r2SCAN meta-GGA predicts that GdCu8Mg3VSi3Te4Se12 [Pm] has a density of 5.17 g/cm³, an energy above competing phases of 106 meV/atom and a cohesive energy of 3.69 eV/atom.

r2SCAN+rVV10 predicts that MgInO(PO4) [No. 62] has a density of 4.33 g/cm³, an energy above competing phases of 29 meV/atom and a cohesive energy of 5.30 eV/atom.

r2SCAN meta-GGA gives NiPtGe3 [No. 164] a density of 9.69 g/cm³, an energy above competing phases of 51 meV/atom, a cohesive energy of 4.64 eV/atom and a states at Fermi level of 0.32 per eV per atom.

r2SCAN meta-GGA predicts that Na2Lu4Si7CP2N16 [No. 8] has a density of 5.48 g/cm³, an energy above competing phases of 66 meV/atom and a cohesive energy of 5.77 eV/atom.